Simulation summary

Cd2Pb (Fm-3m), on the lattice of Mg2Pb; WC+SOC; mean density of states in a window of roughly ±0.2 eV centred on E_F 0.265 states/eV per atom; mean magnitude of the group velocity on the Fermi surface 9.453 10⁵ m/s
Al₂CdO₆Sn (P3̄m1), +1% (0001) biaxial strain; PBEsol+D3; calculated band gap E_g 0.00 eV